formula & symmetry & theory & splitting between the top valence band and the next same-spin band [eV] & separation of the valence-band edges of the two spin channels [eV] \\
\hline
CeCs$_3$La$_2$Se$_6$ & C2/m, No. 12 & r2SCAN+rVV10 & 1.55 & 1.52 \\